Simulation summary

According to SCAN+rVV10, tetragonal AuZnAs in P-42m (remark: doubtful) has an electronic DOS in a window of about ±0.4 eV centered on the Fermi energy of 0.317 states/eV per atom.